Cu2MgSiSe2S2 [#42] by r²SCAN -> bulk modulus 73 GPa